{"formula": "(0001)-oriented GaN with OH (θ = 0.75) and H2O (θ = 0.25) on separate top Ga atoms, after Cl-for-OH substitution at an areal density of 1.0 × 10¹⁴ cm⁻²", "case": "1.05 nm² cell", "xc": "r²SCAN+rVV10", "remark": "from a provisional projection; the polar slab has an unscreened field; the starting surface has a lower form", "mean Cl-Ga ICOHP (added Cl bonded to 1 Ga) [eV]": -6.36, "mean Cl-Ga bond order ICOBI (added Cl bonded to 1 Ga)": 0.78}
{"formula": "zinc telluride (ZnTe)", "sg": "F-43m", "case": "slip by 1/6[11-2] on the (111) plane, in the glide set", "xc": "PBEsol on r²SCAN geometries", "remark": "not checked against measurements", "unstable stacking fault energy (relaxed only along the normal) [mJ/m²]": 661, "fault energy after the whole slip (relaxed only along the normal) [mJ/m²]": 24.3}